Calculations on Lu2Sn2O7 (110) on a KTaO3 (110) substrate with r2SCAN+rVV10 yield a work of separation of 1.25 J/m², a shortest distance across of 2.00 Å and an interface dipole of -0.971 eV.
Calculations on TiAl3 (001) on a CuAl (001) substrate with r2SCAN+rVV10 yield a work of separation of 3.04 J/m², a shortest distance across of 2.35 Å and a contact potential of -0.112 eV.
With r2SCAN+rVV10, we obtain for Fm-3m Pt(110) on C2/m Ga2O3(100) (remark: this method failed a lab check: work of separation) a work of separation of 1.09 J/m².
Calculations on NiGe (001) on an AgInTe2 (001) substrate with r2SCAN+rVV10 (remark: this method failed a lab check: work of separation) yield a work of separation of 1.32 J/m².
Calculations on Ni (111)/ZnTiO3 (10−14) with r2SCAN+rVV10 (remark: this method failed a lab check: a work of adhesion's change between two substrates) yield a work of separation of 1.56 J/m², a work of adhesion (at most twice the metal's surface energy) of 1.56 J/m² and a contact angle of 112 degrees.
Calculations on Sn (110) on a CaAg (010) substrate with r2SCAN+rVV10 yield a work of separation of 1.58 J/m², a shortest distance across of 2.94 Å and a contact potential of 1.74 eV.
Calculations on Hf (10-11) on a TiAl3 (101) substrate with r2SCAN+rVV10 yield a work of separation of 3.51 J/m², a shortest distance across of 2.64 Å and a contact potential of -0.374 eV.
Calculations on HfMo2 (111) on a NbAu2 (10-10) substrate with r2SCAN+rVV10 yield a work of separation of 5.46 J/m², a shortest distance across of 2.33 Å and a contact potential of 0.571 eV.